{"compound": "Ga3Al2N4P", "space_group": "#8", "method": "SevenNet-0 (machine-learned potential)", "θ_D from elastic constants [K]": 522.5}
{"compound": "Hf2SiNi4Ge4", "space_group": "#71", "method": "DFT (PBEsol)", "θ_D from elastic constants [K]": 365.4}